DFT results

Calculations on a Zn atom (neighbours O at 1.97, 1.98 and 2.00 Å; H at 1.66 Å; nearest metal Zn at 2.99 Å; 1.66 Å from the defect) at interstitial H (charge -1; as H on metal; nearest metals Zn at 1.7 Å, Zn at 1.7 Å, Ga at 2.8 Å, Zn at 3.0 Å and In at 3.1 Å) in amorphous phase of In-Ga-Zn-O with 5:1:6 cation stoichiometry with HSE06 ΔSCF on r2SCAN geometries (remark: not checked against measurements; a learned potential made the glass; usually not the lowest form at this charge; without the cell's charged background, about 0.2 eV higher per unit of positive charge) yield a ΔBE(Zn 2p) relative to the Zn mean in the defect-free film of 0.13 eV.
With HSE06 ΔSCF on r2SCAN geometries, we obtain for a Zn atom (neighbours O at 1.91, 1.92, 1.96 and 1.97 Å; nearest metal Ga at 2.83 Å) in a-InGaZnO4 at a low density of 5.53 g/cm³ (quenched, defect-free, sample ID 1) (remark: not checked against measurements; a learned potential made the glass) a ΔBE(Zn 2p) relative to the Zn mean in the defect-free film of -0.28 eV.